Calculated properties

According to CHGNet 0.3.0 (machine-learned potential), cubic BaSrTi2O6 (No. 225) has a lowest optical phonon at the zone centre (negative if imaginary) of -176.9 cm⁻¹.

At the PET-OMat-S (machine-learned potential) level, TiPtS4 (P2/m) (remark: doubtful: it includes the strain energy of another functional's geometry) shows an energy of formation of -0.73 eV per atom.

According to MS2, a two-dimensional crystal of InGaSSe (biaxially strained in plane by -0.5%) (remark: doubtful) has an electron affinity of 4.16 eV.

According to vdW-DF-C09, rhombohedral Li2TaSbO6 (No. 148) has a volume of 10.7 Å³ per atom.

At the DFT (LDA) level, Ga4AlN5 (I-4m2) shows a hole mass (harmonic mean over directions) of 0.442 m_e.

According to GW (G₀W₀@PBE), thortveitite-type Cd2V2O7 (-3.6% (001) biaxial strain) has a computed band gap of 4.20 eV.

At the DFT-PBE level, tetragonal VH2 (No. 139) (with the lattice vectors of CrH2) shows a mean distance to the nearest neighbour of 1.794 Å and a mean distance from the V site to its 8 nearest neighbours of 1.794 Å.

According to PET-OMAD-S (machine-learned potential), monoclinic Li2HfMoO6 (No. 5) has a volume of 12.1 Å³ per atom.